Crystal & Case & Theory & Remark & Smallest-magnitude principal value of the ¹¹B hyperfine tensor [MHz] & Principal ¹¹B hyperfine coupling constant with the second-largest absolute value [MHz] & Largest-magnitude principal value of the ¹¹B hyperfine tensor [MHz] & Core-polarization contribution to the ¹¹B isotropic hyperfine coupling constant [MHz] \\
\hline
zincblende boron nitride & O-for-N substitution adjacent to a C-for-B substitution ($\mathrm{O_{N}}$–$\mathrm{C_{B}}$), charge +1, spin 1/2, about C3v symmetry, nucleus: B with 1 O at 1.53 Å and 3 N at 1.53 to 1.55 Å, 2.91 Å from the atom with the most spin, mean of 3 alike & DFT-HSE06 & in a test radical the isotropic part was over 25% off the all-electron value & 0.89 & -2.03 & -2.63 & -0.05 \\